Within ωB97X-D3(BJ), gaseous TaCpCl4⁺ (doublet, cation of: tetrachloro(cyclopentadienyl)tantalum) is found to have a shortest Ta-C distance (center to ligand) of 2.376 Å, a longest Ta-C distance (center to ligand) of 2.400 Å, a shortest Ta-Cl distance (center to ligand) of 2.264 Å, a longest Ta-Cl distance (center to ligand) of 2.450 Å, a smallest Cl-Ta-Cl angle of 62 degrees and a largest Cl-Ta-Cl angle of 134 degrees.